With DFT (r2SCAN), we obtain for interstitial H near the interface of amorphous HfO2 on amorphous SiO2 (1.8 Å into the amorphous HfO2 from interface 1, bonded to 1 O at charge +1, bonded to 2 Hf at charge -1) (remark: one site in one model; shallow levels aren't counted; its depth differs with its charge) a stable charge with the Fermi level at the VBM of amorphous HfO2 of 1 e and a stable charge with the Fermi level at the CBM of amorphous HfO2 of -1 e.